Calculated properties

α-silver gallium oxide (space group R-3m), +2% uniaxial strain along [11-20], other dimensions held / HSE06 / lowest zone-centre optic mode frequency (negative when imaginary) 82.51 1/cm
tetragonal Nb2HfN (space group P4/nmm), +3% biaxial strain in the (001) plane, other dimensions held / PBEsol / lowest zone-centre optic mode frequency (negative when imaginary) 70.48 1/cm
tetragonal hafnium monosulfide (space group I41md), on the lattice of TiS / r2SCAN / lowest zone-centre optic mode frequency (negative when imaginary) 150.0 1/cm
orthorhombic AgPdO2 (space group Pmmm), +2% biaxial strain in the (001) plane / HSE06 / lowest zone-centre optic mode frequency (negative when imaginary) 124.3 1/cm
monoclinic HfLu2O5 (space group C2/c) / r2SCAN / lowest zone-centre optic mode frequency (negative when imaginary) 83.34 1/cm / mean high-frequency relative permittivity 3.982 / n_∞ (orientational average) 1.996
tetragonal Ir2TiCaGe (space group I-4m2) / HSE06 / lowest zone-centre optic mode frequency (negative when imaginary) 117.3 1/cm
C40 vanadium disilicide / r2SCAN / lowest zone-centre optic mode frequency (negative when imaginary) 158.5 1/cm
trigonal LaBa (space group P-3m1) / HSE06 / lowest zone-centre optic mode frequency (negative when imaginary) 21.15 1/cm
triclinic InAlTeS5 (space group P1), on the lattice of InGaTeS5 / PBEsol / lowest zone-centre optic mode frequency (negative when imaginary) 45.57 1/cm
Pb2Ag2SeTeF2 (space group P4mm) / r2SCAN / lowest zone-centre optic mode frequency (negative when imaginary) 21.24 1/cm
orthorhombic Ir2CoScB2 (space group Cccm), +1% biaxial strain in the (010) plane / PBEsol / lowest zone-centre optic mode frequency (negative when imaginary) -80.90 1/cm
TaP (space group I41md), -2.4% uniaxial strain along [110] / r2SCAN / lowest zone-centre optic mode frequency (negative when imaginary) 141.9 1/cm
CdSnS3 (space group R-3), on the lattice of ZnSnS3 / r²SCAN+D3(BJ) / lowest zone-centre optic mode frequency (negative when imaginary) 49.44 1/cm
trigonal InLiRbCsH6 (space group P3m1), +1.6% biaxial strain in the (0001) plane, other dimensions held / r2SCAN / lowest zone-centre optic mode frequency (negative when imaginary) 42.05 1/cm / mean high-frequency relative permittivity 3.232 / n_∞ (orientational average) 1.798 / Δn (n_e − n_o) 0.057
monoclinic Ta2YLaO8 (space group P2), -2.4% biaxial strain in the (001) plane / r2SCAN / lowest zone-centre optic mode frequency (negative when imaginary) 109.9 1/cm / mean high-frequency relative permittivity 4.369 / n_∞ (orientational average) 2.090
rhombohedral TaCu3S3Te (space group R3m), +2.25% shear strain between [0001] and [1-100] / PET-MAD-S 1.6 (machine-learned potential) / lowest zone-centre optic mode frequency (negative when imaginary) 72.09 1/cm